compound, method, remark, thermodynamic energy threshold E_thr at 0 K [eV]
"dissociative ionization of gaseous MoH4 by electron impact to give rearranged MoH3⁺, neutral H and 2 outgoing electrons", r²SCAN-D4//ωB97X-D3(BJ), not checked against measurements, 10.22
the gas-phase dissociative electron attachment e⁻ + SiH3(OEt) → SiH2(OEt) + H⁻, B2GP-PLYP-D3(BJ)//ωB97X-D3(BJ), not checked against measurements, 3.33